formula	symmetry	theory	result
F4LiSnTl	P21/m	r2SCAN	energy separation ΔE to the next valence band 0.98 eV
Al2Cu8Si	C2/m	r2SCAN	V_zz at the Al nucleus 0.28 ×10²¹ V/m²; EFG asymmetry parameter η at the Al site 0.56; magnitude of the Al quadrupole coupling constant 1.00 MHz; highest pure quadrupole resonance frequency of aluminum 0.285 MHz; V_zz at the Si nucleus -0.68 ×10²¹ V/m²; EFG asymmetry parameter η at the Si site 0.69